Relaxed structures from a DFT study of F on N's site next to Ge on Ga's site in GaN (P63mc)

They can include metastable forms, forms that only their symmetry keeps from distorting, and reference structures, such as a clean host or a free molecule. Many lattices were held, and may come from another functional. Learned potentials proposed many of the starting structures, and made any amorphous part.

A supercell with the defect (1 F, 35 Ga, 1 Ge and 35 N atoms, charge +1), relaxed in r2SCAN:
72
Lattice="-7.9599 2.7574 5.1846 7.9599 -2.7574 5.1846 4.7759 8.2721 5.1846" pbc="T T T"
N -0.013 1.855 1.959
Ga -1.585 0.925 2.605
Ga 1.577 0.948 2.597
N 6.36 -1.833 4.539
N 1.616 0.924 4.547
N 4.778 0.933 4.532
N -3.188 3.659 4.529
N 0.006 3.68 4.549
N -1.523 0.92 4.563
N 3.198 3.688 4.551
Ga 4.784 -0.904 5.141
Ga 0.048 1.847 5.2
Ga 3.194 1.849 5.19
Ga 6.365 1.831 5.179
Ga -3.031 1.898 5.23
Ga -1.581 4.6 5.179
Ga 1.599 4.597 5.187
Ga 4.777 4.622 5.192
Ga 3.17 7.373 5.202
N 4.796 -0.904 7.102
N -3.194 1.829 7.135
N 3.179 1.833 7.145
N 6.366 1.849 7.13
N -4.781 4.596 7.137
N -1.596 4.588 7.129
N 1.592 4.588 7.137
N 4.769 4.605 7.138
N 7.963 4.605 7.13
N -0.006 7.32 7.099
N 6.312 7.386 7.145
N 0.007 1.834 7.151
N 3.159 7.363 7.152
Ga -1.58 0.908 7.782
Ga 1.593 0.92 7.8
Ga 4.776 0.927 7.757
Ga 7.957 0.929 7.782
Ga -3.192 3.69 7.774
Ga 0.002 3.675 7.78
Ga 3.183 3.672 7.777
Ga 6.349 3.68 7.773
Ga 9.572 3.67 7.78
Ga -4.775 6.434 7.784
Ga -1.602 6.429 7.755
Ga 1.59 6.417 7.783
Ga 4.745 6.44 7.782
Ga 7.926 6.452 7.758
F 0.725 8.748 9.355
N 3.202 3.638 9.729
N -0.004 3.679 9.731
N 6.359 3.669 9.717
N 9.56 3.675 9.723
N -1.597 6.449 9.713
N 1.632 6.357 9.742
N 4.779 6.425 9.733
N 7.954 6.434 9.721
N 1.55 0.904 9.765
N -3.176 9.243 9.766
Ga 7.959 4.571 10.324
Ga 6.354 7.361 10.345
Ga -0.026 1.846 10.382
Ga 3.175 1.812 10.376
Ga 1.617 4.534 10.38
Ga 4.772 4.589 10.373
Ga 0.027 7.154 10.414
Ga 3.197 7.341 10.377
Ge -1.484 10.066 10.366
N 1.593 4.591 12.329
N 4.774 4.602 12.329
N 3.194 7.349 12.327
N 6.368 7.353 12.325
Ga 7.98 6.419 12.703
Ga 4.779 6.434 12.983

A supercell with the defect (1 F, 35 Ga, 1 Ge and 35 N atoms, charge +1), relaxed in HSE06:
72
Lattice="-7.9599 2.7574 5.1846 7.9599 -2.7574 5.1846 4.7759 8.2721 5.1846" pbc="T T T"
N -0.013 1.855 1.96
Ga -1.585 0.924 2.603
Ga 1.576 0.948 2.596
N 6.36 -1.833 4.54
N 1.615 0.925 4.548
N 4.778 0.933 4.533
N -3.187 3.659 4.531
N -1.524 0.922 4.563
N 0.006 3.681 4.55
N 3.199 3.689 4.552
Ga 4.785 -0.904 5.139
Ga 0.048 1.847 5.199
Ga 3.194 1.849 5.189
Ga 6.364 1.829 5.179
Ga -3.027 1.902 5.231
Ga -1.58 4.601 5.179
Ga 1.599 4.597 5.187
Ga 4.778 4.621 5.192
Ga 3.169 7.373 5.201
N 4.795 -0.904 7.101
N -3.192 1.83 7.134
N 3.179 1.832 7.146
N 6.366 1.848 7.131
N -4.781 4.595 7.138
N -1.596 4.588 7.131
N 1.592 4.588 7.138
N 4.77 4.605 7.139
N 7.963 4.603 7.13
N -0.006 7.321 7.098
N 6.312 7.386 7.146
N 0.008 1.833 7.151
N 3.159 7.363 7.153
Ga -1.579 0.908 7.782
Ga 1.594 0.919 7.799
Ga 4.776 0.926 7.757
Ga 7.957 0.929 7.782
Ga -3.191 3.691 7.773
Ga 0.002 3.675 7.78
Ga 3.183 3.672 7.777
Ga 6.348 3.679 7.773
Ga 9.572 3.669 7.78
Ga -4.774 6.435 7.784
Ga -1.601 6.429 7.755
Ga 1.59 6.417 7.782
Ga 4.744 6.439 7.781
Ga 7.928 6.451 7.754
F 0.721 8.75 9.355
N 3.201 3.638 9.731
N -0.005 3.679 9.732
N 6.359 3.67 9.717
N 9.559 3.675 9.723
N -1.595 6.448 9.714
N 1.63 6.358 9.743
N 4.778 6.426 9.734
N 7.954 6.434 9.721
N 1.549 0.903 9.767
N -3.176 9.243 9.767
Ga 7.959 4.571 10.322
Ga 6.354 7.362 10.341
Ga -0.026 1.846 10.382
Ga 3.175 1.812 10.376
Ga 1.616 4.535 10.379
Ga 4.772 4.589 10.372
Ga 0.026 7.151 10.415
Ga 3.196 7.341 10.376
Ge -1.492 10.069 10.369
N 1.593 4.59 12.329
N 4.774 4.602 12.331
N 3.194 7.349 12.328
N 6.37 7.352 12.325
Ga 7.981 6.418 12.696
Ga 4.781 6.434 12.981

A supercell with the defect (1 F, 35 Ga, 1 Ge and 35 N atoms, charge +1), relaxed in PBEsol:
72
Lattice="-7.9599 2.7574 5.1846 7.9599 -2.7574 5.1846 4.7759 8.2721 5.1846" pbc="T T T"
N -0.012 1.854 1.959
Ga -1.585 0.924 2.604
Ga 1.578 0.947 2.596
N 6.361 -1.834 4.54
N 1.616 0.924 4.546
N 4.778 0.933 4.533
N -3.187 3.663 4.53
N 0.006 3.68 4.549
N -1.525 0.921 4.562
N 3.198 3.688 4.551
Ga 4.785 -0.904 5.141
Ga 0.048 1.846 5.199
Ga 3.194 1.849 5.19
Ga 6.364 1.83 5.181
Ga -3.027 1.904 5.234
Ga -1.58 4.601 5.181
Ga 1.599 4.596 5.188
Ga 4.776 4.62 5.192
Ga 3.171 7.371 5.202
N 4.796 -0.904 7.102
N -3.192 1.831 7.138
N 0.007 1.835 7.15
N 3.18 1.834 7.144
N 6.366 1.848 7.131
N -4.781 4.596 7.138
N -1.595 4.589 7.13
N 1.592 4.588 7.138
N 4.769 4.605 7.138
N 7.963 4.602 7.134
N -0.006 7.321 7.099
N 6.316 7.384 7.146
N 3.16 7.362 7.152
Ga -1.579 0.908 7.783
Ga 1.594 0.923 7.798
Ga 4.776 0.926 7.758
Ga 7.957 0.929 7.783
Ga -3.191 3.692 7.775
Ga 0.002 3.676 7.781
Ga 3.183 3.673 7.777
Ga 6.348 3.679 7.775
Ga 9.573 3.669 7.781
Ga -4.774 6.435 7.785
Ga -1.601 6.429 7.756
Ga 1.59 6.418 7.782
Ga 4.746 6.44 7.781
Ga 7.929 6.45 7.757
F 0.713 8.749 9.36
N 3.203 3.639 9.729
N -0.005 3.681 9.731
N 6.359 3.67 9.717
N 9.56 3.674 9.723
N -1.601 6.446 9.713
N 1.632 6.356 9.741
N 4.778 6.426 9.732
N 7.954 6.434 9.721
N 1.551 0.91 9.762
N -3.177 9.239 9.763
Ga 7.959 4.571 10.324
Ga 6.354 7.362 10.342
Ga -0.026 1.847 10.382
Ga 3.176 1.814 10.376
Ga 1.617 4.533 10.38
Ga 4.772 4.589 10.373
Ga 0.024 7.143 10.419
Ga 3.195 7.341 10.376
Ge -1.479 10.066 10.36
N 1.593 4.59 12.329
N 4.774 4.602 12.329
N 3.193 7.349 12.327
N 6.365 7.356 12.323
Ga 7.977 6.421 12.696
Ga 4.779 6.434 12.981

A supercell with the defect (1 F, 35 Ga, 1 Ge and 35 N atoms, charge +1), relaxed in RPBE:
72
Lattice="-7.9599 2.7574 5.1846 7.9599 -2.7574 5.1846 4.7759 8.2721 5.1846" pbc="T T T"
N -0.014 1.854 1.959
Ga -1.587 0.926 2.608
Ga 1.577 0.947 2.594
N 6.362 -1.835 4.539
N 1.617 0.925 4.545
N 4.778 0.934 4.533
N -3.189 3.662 4.528
N 0.006 3.681 4.55
N -1.525 0.923 4.566
N 3.199 3.69 4.551
Ga 4.786 -0.904 5.139
Ga 0.049 1.848 5.201
Ga 6.365 1.83 5.18
Ga -3.036 1.905 5.237
Ga 3.194 1.85 5.19
Ga -1.582 4.6 5.18
Ga 1.599 4.597 5.188
Ga 4.777 4.623 5.192
Ga 3.176 7.372 5.204
N 4.796 -0.902 7.1
N -3.195 1.83 7.142
N 3.178 1.834 7.144
N 6.366 1.849 7.131
N -4.781 4.597 7.137
N -1.596 4.588 7.13
N 1.591 4.589 7.138
N 4.769 4.606 7.138
N 7.962 4.605 7.137
N -0.008 7.319 7.097
N 6.316 7.385 7.14
N 0.007 1.835 7.152
N 3.158 7.364 7.153
Ga -1.579 0.908 7.782
Ga 1.594 0.923 7.802
Ga 4.775 0.927 7.757
Ga 7.956 0.929 7.783
Ga -3.192 3.692 7.775
Ga 0.001 3.676 7.781
Ga 3.182 3.674 7.777
Ga 6.347 3.68 7.775
Ga 9.573 3.669 7.781
Ga -4.775 6.435 7.785
Ga -1.603 6.429 7.754
Ga 1.588 6.419 7.785
Ga 4.746 6.441 7.779
Ga 7.926 6.452 7.76
F 0.723 8.742 9.348
N 3.203 3.637 9.729
N -0.004 3.676 9.732
N 6.358 3.67 9.718
N 9.565 3.674 9.723
N -1.602 6.447 9.711
N 1.63 6.353 9.745
N 4.777 6.427 9.73
N 7.953 6.434 9.724
N 1.554 0.898 9.766
N -3.163 9.243 9.767
Ga 7.961 4.569 10.322
Ga 6.351 7.364 10.342
Ga -0.024 1.842 10.383
Ga 3.175 1.812 10.376
Ga 1.616 4.53 10.381
Ga 4.771 4.59 10.373
Ga 0.02 7.146 10.422
Ga 3.194 7.342 10.376
Ge -1.458 10.055 10.358
N 1.592 4.59 12.33
N 4.773 4.603 12.329
N 3.194 7.349 12.327
N 6.361 7.358 12.324
Ga 7.972 6.423 12.687
Ga 4.778 6.434 12.985
